Calculated properties

We ran r2SCAN+SOC on the (110) surface of HfCu2In in Fm-3m (8.9 Å film) and found that its near-Fermi-level density of states (DOS, window half-width ≈ 0.2 eV) is 0.424 states/eV per atom. When TiNi2Si6 in P-3m1 is calculated with vdW-DF, the near-Fermi-level density of states (DOS, window half-width ≈ 0.2 eV) is 0.406 states/eV per atom. We ran DFT-PBEsol on SnNi₂U in Fm3̄m and found that its near-Fermi-level density of states (DOS, window half-width ≈ 0.2 eV) is 1.326 states/eV per atom and its mean magnitude of the group velocity on the Fermi surface is 1.776 10⁵ m/s. When WMo2Cr in P4/mmm is calculated with WC (remark: doubtful), the near-Fermi-level density of states (DOS, window half-width ≈ 0.2 eV) is 0.638 states/eV per atom and the mean magnitude of the group velocity on the Fermi surface is 4.024 10⁵ m/s. When InNbTi₂ in Cmcm is calculated with HSE12s, the near-Fermi-level density of states (DOS, window half-width ≈ 0.2 eV) is 0.794 states/eV per atom. When a sheet of FeTaTe3 in P21/m (1 layer) is calculated with rev-vdW-DF2, the near-Fermi-level density of states (DOS, window half-width ≈ 0.2 eV) is 0.399 states/eV per atom and the largest atomic spin magnetic moment is 1.962 Bohr magnetons. When VTiGe in I4/mmm is calculated with v2-sregTM, the near-Fermi-level density of states (DOS, window half-width ≈ 0.2 eV) is 0.554 states/eV per atom. We ran DFT-r2SCAN on the (100) surface of TaZn8 in I4/mmm (8.2 Å film) and found that its near-Fermi-level density of states (DOS, window half-width ≈ 0.2 eV) is 0.429 states/eV per atom. We ran HSE12s on a 2D sheet of MoSnSe₃Te in Pm (1 ML) and found that its near-Fermi-level density of states (DOS, window half-width ≈ 0.2 eV) is 0.189 states/eV per atom. We ran DFT-r2SCAN on the (112̄0) surface plane of Cu₂Ni₃Ru in P3m1 (d_slab = 6.3 Å) and found that its near-Fermi-level density of states (DOS, window half-width ≈ 0.2 eV) is 0.894 states/eV per atom, its DOS spin polarization near E_F is -45.24 % and its largest atomic spin magnetic moment is 0.984 Bohr magnetons. When the (112̄0) surface plane of Sn₆MgBa₂ in P3̄m1 (d_slab = 6.9 Å) is calculated with v2-sregTM, the near-Fermi-level density of states (DOS, window half-width ≈ 0.2 eV) is 0.531 states/eV per atom. When the (001) surface plane of Ga₄Ag₂Sc₃ in C2/m (d_slab = 7.3 Å) is calculated with r2SCAN+rVV10, the near-Fermi-level density of states (DOS, window half-width ≈ 0.2 eV) is 0.633 states/eV per atom. We ran DFT (LDA) on ScYAs in P4/nmm and found that its near-Fermi-level density of states (DOS, window half-width ≈ 0.2 eV) is 0.809 states/eV per atom. We ran HSEsol on a film with its surfaces parallel to the (100) planes of In₂Te (slab thickness of about 9 Å) and found that its near-Fermi-level density of states (DOS, window half-width ≈ 0.2 eV) is 0.263 states/eV per atom. When the (110) surface of MnCo2Al3 in P4/mmm (4.0 Å film) is calculated with HSE12s, the near-Fermi-level density of states (DOS, window half-width ≈ 0.2 eV) is 0.232 states/eV per atom, the DOS spin polarization near E_F is -9.66 % and the largest atomic spin magnetic moment is 4.181 Bohr magnetons. When the (100) surface plane of PbFCl-type cerium oxychloride (d_slab = 6.0 Å) is calculated with DFT (LDA), the near-Fermi-level density of states (DOS, window half-width ≈ 0.2 eV) is 3.532 states/eV per atom, the DOS spin polarization near E_F is 99.39 % and the largest atomic spin magnetic moment is 0.953 Bohr magnetons. We ran DFT-r2SCAN on the (101̄0) surface plane of Co₃Ru in P3̄m1 (d_slab = 4.4 Å) and found that its near-Fermi-level density of states (DOS, window half-width ≈ 0.2 eV) is 0.954 states/eV per atom, its DOS spin polarization near E_F is -51.58 % and its largest atomic spin magnetic moment is 2.111 Bohr magnetons. When the (100) surface plane of Ni₂YSb₂ in P4/nmm (d_slab = 8.7 Å) is calculated with r2SCAN+rVV10, the near-Fermi-level density of states (DOS, window half-width ≈ 0.2 eV) is 0.541 states/eV per atom. We ran DFT-PBEsol on the (110) surface plane of ZnCrZr₂ in P4/mmm (d_slab = 11.5 Å) and found that its near-Fermi-level density of states (DOS, window half-width ≈ 0.2 eV) is 1.076 states/eV per atom, its DOS spin polarization near E_F is -15.17 % and its largest atomic spin magnetic moment is 2.061 Bohr magnetons. We ran DFT-r2SCAN on the (100) surface plane of AgTaZr in P4/nmm (d_slab = 8.5 Å) and found that its near-Fermi-level density of states (DOS, window half-width ≈ 0.2 eV) is 0.860 states/eV per atom. When the (010) surface plane of FeNbGe in Pnma (d_slab = 5.7 Å) is calculated with HSE12s, the near-Fermi-level density of states (DOS, window half-width ≈ 0.2 eV) is 0.661 states/eV per atom. When TaMgGe in P4/nmm is calculated with DFT-r2SCAN, the near-Fermi-level density of states (DOS, window half-width ≈ 0.2 eV) is 0.363 states/eV per atom. We ran DFT-r2SCAN on the (112̄0) surface plane of Pd₃Co₅ in P3m1 (d_slab = 6.5 Å) and found that its near-Fermi-level density of states (DOS, window half-width ≈ 0.2 eV) is 0.788 states/eV per atom, its DOS spin polarization near E_F is -61.35 % and its largest atomic spin magnetic moment is 2.205 Bohr magnetons. We ran DFT-PBEsol on the (101̄0) surface plane of Ti₂NSb in P6₃/mmc (d_slab = 13.9 Å) and found that its near-Fermi-level density of states (DOS, window half-width ≈ 0.2 eV) is 0.780 states/eV per atom. When the (10-10) surface of Mg4AuZn3 in R-3m (6.6 Å film) is calculated with DFT (LDA), the near-Fermi-level density of states (DOS, window half-width ≈ 0.2 eV) is 0.396 states/eV per atom. We ran DFT (LDA) on the (100) surface plane of CuNi₂Co in I4/mmm (d_slab = 3.5 Å) and found that its near-Fermi-level density of states (DOS, window half-width ≈ 0.2 eV) is 1.121 states/eV per atom, its DOS spin polarization near E_F is -63.96 % and its largest atomic spin magnetic moment is 1.596 Bohr magnetons. When the (100) surface plane of AlAg₂ in P4/nmm (d_slab = 5.7 Å) is calculated with DFT-HSE06, the near-Fermi-level density of states (DOS, window half-width ≈ 0.2 eV) is 0.295 states/eV per atom. We ran DFT-HSE06 on the (001) surface plane of Y₃Te₂Se in I4/mmm (d_slab = 9.1 Å) and found that its near-Fermi-level density of states (DOS, window half-width ≈ 0.2 eV) is 0.305 states/eV per atom. We ran optB88-vdW on the (100) surface plane of Ti₄N₅ in I4/m (d_slab = 6.6 Å) and found that its near-Fermi-level density of states (DOS, window half-width ≈ 0.2 eV) is 0.236 states/eV per atom. When the (11-20) surface of Zr2AgZn6 in P6/mmm (7.6 Å film) is calculated with DFT-r2SCAN, the near-Fermi-level density of states (DOS, window half-width ≈ 0.2 eV) is 0.709 states/eV per atom. When the (110) surface of Y2CuGa in P4/mmm (9.7 Å film) is calculated with DFT-r2SCAN, the near-Fermi-level density of states (DOS, window half-width ≈ 0.2 eV) is 0.690 states/eV per atom. When the (100) surface plane of V₅Ge in Cmmm (d_slab = 6.2 Å) is calculated with BLYP, the near-Fermi-level density of states (DOS, window half-width ≈ 0.2 eV) is 1.300 states/eV per atom.